{"formula": "monoclinic ZrO2", "sg": "P21/c", "case": "Nb on Zr's site next to interstitial H, charge -1, spin 1/2, about C1 symmetry, nucleus: O with 3 Zr at 2.09 to 2.25 Å, 1 H at 2.16 Å and 1 Nb at 2.18 Å, 2.18 Å from the atom with the most spin", "xc": "r²SCAN on HSE06 geometries", "remark": "in a test radical the isotropic part was over 25% off the all-electron value", "isotropic ¹⁷O hyperfine coupling a [MHz]": 0.88, "axial ¹⁷O hyperfine coupling b (A∥ = a + 2b) [MHz]": -2.86}
{"formula": "rocksalt MgO", "case": "Cr dopant on a Mg site (Cr_Mg), charge +2, spin 1, about C2h symmetry, nucleus: O with 1 Cr at 1.92 Å and 5 Mg at 2.14 to 2.35 Å, 1.92 Å from the atom with the most spin, mean of 4 alike", "xc": "DD-PBE0 on HSE06 geometries", "isotropic ¹⁷O hyperfine coupling a [MHz]": 1.04, "axial ¹⁷O hyperfine coupling b (A∥ = a + 2b) [MHz]": -3.83, "quadrupole coupling eQVzz/h of ¹⁷O [MHz]": -2.93, "net spin on the atom (in its Voronoi cell) [electrons]": -0.011}